compound  case  theory  remark  Ta 4f binding energy relative to gas-phase TaF<sub>5</sub> (solid referenced to the Fermi level, gas to the vacuum level) [eV]  Ta 4f core-level shift relative to the mean binding energy inside the electrode [eV]  initial-state (IS) term of the Ta 4f core-level shift (CLS) with the mean line inside the electrode set to zero [eV]  Ta 4f final-state shift (screening part only) relative to the electrode-interior mean [eV]
amorphous HfO<sub>2</sub> film with TaN(001) top and bottom electrodes  Ta atom (bonded to 6 N at 2.15 to 2.27 Å and 1 Ta at 2.85 Å; 4.3 Å into the electrode from the electrode's outer plane) in a stack  PBEsol ΔSCF on r2SCAN geometries  atoms' shifts narrowly missed their lab check; one small model of the interface  -11.36  -0.03  -0.02  -0.01